First-principles data

| formula | symmetry | functional | result |
|---|---|---|---|
| Ti2Au2AgLiO6 | C2/m | HSE06 | computed minimum direct energy gap 2.43 eV; computed E_gap with SO coupling 1.56 eV |
| Al2Ge5O13 | P-1 | r2SCAN+rVV10 | volumetric mass density 5.68 g/cm³; energy relative to the most stable decomposition products 15 meV per atom; cohesion energy 5.50 eV atom⁻¹ |